Simulation summary

| Crystal | Space group | Case | Method | Remark | Isotropic ⁷³Ge hyperfine constant [MHz] | Uniaxial part (A∥ − A_iso)/2 of the Ge-73 hyperfine tensor [MHz] |
|---|---|---|---|---|---|---|
| diamond-cubic germanium | - | point defect Mg(Ge), at the measured lattice, charge -1, spin 1/2, about Cs symmetry, nucleus: Ge with 4 Ge at 2.42 to 2.45 Å, 2.42 Å from the atom with the most spin | HSE06 | not fully relaxed; probably depends on the cell's size; sensitive to the k-mesh; the isotropic part lacks core polarization | 2.60 | -0.95 |
| α-quartz GeO2 | P3121 | Al on Ge's site next to Si on Ge's site, charge +1, spin 1, about C1 symmetry, nucleus: Ge with 4 O at 1.71 to 1.86 Å, 1.86 Å from the atom with the most spin | HSE06 | the isotropic part lacks core polarization | 5.86 | 0.18 |